First-principles data

| Formula | Space group | System | Theory | Remark | Nearest-neighbour Zn–Te distance, charge state -2 [Å] | off-centre displacement of the Zn atom at charge -2 [Å] | Nearest-neighbour Zn–Te distance, charge state -3 [Å] | off-centre displacement of the Zn atom at charge -3 [Å] |
|---|---|---|---|---|---|---|---|---|
| 2H-molybdenum(IV) telluride | P63/mmc | Zn replacing Mo (ZnMo) | DD-RSH-CAM | this charge state isn't settled | 2.67 | 0.96 | 2.75 | 0.12 |